Computed values

Within transition-state theory on rev-vdW-DF2//r²SCAN+rVV10 (no better than guessing on published processes), the initial uptake of MoCl5 after the inhibitor butylphosphonic acid (100 Pa; a layer with a one-molecule gap in each cell wherever it stays) on bare Mo(110) surface relative to amorphous HfO2 with 6.7 OH nm⁻² (partial pressure of the precursor: 10 Pa) (remark: this method missed its lab check on sticking probabilities; first steps on ideal surfaces, not a film's selectivity; one patch of a glass that a learned potential made; the limits are for a further step that takes 1 s or no time; this approach missed its lab check on selectivity; uptake on HfO2 is rough) is found to have a lower bound on the uptake rate on Mo(110) relative to that on HfO2 at 250 °C, as log10 of -4.7 and an upper bound on log10 of the uptake-rate ratio, Mo(110) to HfO2, at 250 °C of 0.5.